DFT results

| Compound | Space group | System | Functional | Remark | Result |
|---|---|---|---|---|---|
| ZrTi3O8 | C222 | - | r²SCAN | doubtful | hole conductivity effective mass (directional harmonic mean) 2.431 m_e |
| Al5InTe3Se3 | - | sheet, +2% biaxial strain in its plane | r²SCAN | - | hole conductivity effective mass (directional harmonic mean) 2.304 m_e; strain energy per atom 6.931 meV atom⁻¹; average in-plane stress σ_2D (+ tensile, − compressive) 1.581 N/m |
| Ga2AlN3 | P3m1 | P = 12 GPa | PW91 | - | hole conductivity effective mass (directional harmonic mean) 0.657 m_e |
| In2GaAlS6 | Cm | - | GGA-PBEsol | - | hole conductivity effective mass (directional harmonic mean) 0.929 m_e |
| GeSiO4 | I-4m2 | constrained to the SnSiO4 lattice | mBJ | doubtful | hole conductivity effective mass (directional harmonic mean) 4.591 m_e |
| CdZnSn2O6 | R3 | - | GGA-PBE | - | hole conductivity effective mass (directional harmonic mean) 2.566 m_e |
| Al5PAs2Sb2 | R3m | - | GGA-PBEsol | - | hole conductivity effective mass (directional harmonic mean) 0.229 m_e |
| Sn4CdS3Te2 | R3m | - | GGA-PBE | - | hole conductivity effective mass (directional harmonic mean) 0.344 m_e |
| CSi9 | I-4 | - | GFN1-xTB (tight binding) | - | hole conductivity effective mass (directional harmonic mean) 0.544 m_e; Voigt–Reuss–Hill shear modulus 54.56 GPa; E_VRH 139.4 GPa; elastic constant C11 165.4 GPa; elastic constant C12 66.94 GPa |
| ZrSnSSe3 | P3m1 | +1.2% equibiaxial strain in (0001) | r2SCAN+D3(BJ) | - | hole conductivity effective mass (directional harmonic mean) 0.697 m_e; strain energy per atom 3.133 meV atom⁻¹; half-trace of the in-plane stress tensor (compression negative) 1.664 GPa |
| Ge2SnSiO8 | Pm | - | GGA-PBEsol | - | hole conductivity effective mass (directional harmonic mean) 1.342 m_e |
| LiSbSe2 | P3m1 | - | GGA-PBE | - | hole conductivity effective mass (directional harmonic mean) 0.064 m_e |
| In2Al3N5 | R3m | +2% equibiaxial strain in (0001) | GGA-PBEsol | - | hole conductivity effective mass (directional harmonic mean) 0.502 m_e; strain energy per atom 10.44 meV atom⁻¹; half-trace of the in-plane stress tensor (compression negative) 6.666 GPa |
| ScBAlN3 | P3m1 | - | GGA-PBEsol | doubtful: the gap is so narrow that the bands may be inverted | hole conductivity effective mass (directional harmonic mean) 0.471 m_e |
| β-Sn3N4 | P6_3/m | - | LDA | doubtful: the gap is so narrow that the bands may be inverted | hole conductivity effective mass (directional harmonic mean) 2.286 m_e |
| Hf2ZrS6 | - | isolated sheet, +0.75% equibiaxial in-plane strain | GGA-PBEsol | - | hole conductivity effective mass (directional harmonic mean) 0.243 m_e; strain energy per atom 1.068 meV atom⁻¹; average in-plane stress σ_2D (+ tensile, − compressive) 0.706 N/m |
| Bi2Al4O9 | Pbam | -1.5% biaxial strain in the (001) plane | LAK | - | hole conductivity effective mass (directional harmonic mean) 1.815 m_e |
| MgAl2O4 spinel | Fd-3m | - | r²SCAN | - | hole conductivity effective mass (directional harmonic mean) 2.667 m_e |
| SiGeP2O | P2_1 | - | LAK | - | hole conductivity effective mass (directional harmonic mean) 0.819 m_e |
| GeC3O8 | C2 | +1.5% equibiaxial strain in (001) | optB88-vdW | - | hole conductivity effective mass (directional harmonic mean) 2.044 m_e |
| K2Sn2Se5 | C2/c | +1% equibiaxial strain in (010) | GGA-PBEsol | - | hole conductivity effective mass (directional harmonic mean) 0.905 m_e; strain energy per atom 0.756 meV atom⁻¹; half-trace of the in-plane stress tensor (compression negative) 0.419 GPa |
| NaFeO2 | C2/m | - | PBEsol+U | doubtful | hole conductivity effective mass (directional harmonic mean) 1.179 m_e |
| CsLiPb2Cl6 | P4/mmm | P = 1.5 GPa | LDA | - | hole conductivity effective mass (directional harmonic mean) 0.308 m_e |
| InSbSe3 | R3m | - | PBEsol+D3 | - | hole conductivity effective mass (directional harmonic mean) 0.275 m_e |